DFT results

monoclinic HfO2(-111), initially bare, with O replaced by S at 6.9 per nm², recoil ejection of HfS from the surface, kick along the outward normal to the group HfS as a whole with ligands that it shared with its neighbours, which has 4 Hf-S and 1 S-Hf bonds to the surface and whose Hf lies 1.21 Å below the highest atom, 1.31 nm² cell at 0 K, one trajectory after a recoil of 16.34 eV, the departing fragment being the kicked atoms with any ligands that hung on them, less any that have broken away by r2SCAN molecular dynamics → magnetic moment within the departing fragment's atomic spheres (at 14.63 fs) 0.00 μB, magnetic moment within the departing fragment's atomic spheres (at 29.33 fs) 0.00 μB, magnetic moment within the departing fragment's atomic spheres (at 44.66 fs) 0.00 μB, magnetic moment within the departing fragment's atomic spheres (at 58.15 fs) 0.00 μB, magnetic moment within the departing fragment's atomic spheres (at 75.43 fs) 0.00 μB, magnetic moment within the departing fragment's atomic spheres (at 96.43 fs) 0.00 μB
a-Al2O3 with OH (reconstructed) + 7.2 HF nm⁻², recoil ejection of AlF2 from the surface, kick along the outward normal to the group AlF2 as a whole, which has 1 Al-O and 2 Al-F bonds to the surface and whose Al lies 1.99 Å below the highest atom, 1.11 nm² cell at 0 K, one trajectory after a recoil of 11.28 eV, the departing fragment being the kicked atoms with any ligands that hung on them, less any that have broken away by r2SCAN molecular dynamics (remark: may be off, as the trajectory didn't conserve energy well; a learned potential made the glass) → magnetic moment within the departing fragment's atomic spheres (at 10.3 fs) 0.00 μB, magnetic moment within the departing fragment's atomic spheres (at 19.3 fs) 0.00 μB, magnetic moment within the departing fragment's atomic spheres (at 31.3 fs) 0.00 μB, magnetic moment within the departing fragment's atomic spheres (at 46.3 fs) 0.00 μB, magnetic moment within the departing fragment's atomic spheres (at 62.8 fs) 0.00 μB, magnetic moment within the departing fragment's atomic spheres (at 82.3 fs) 0.00 μB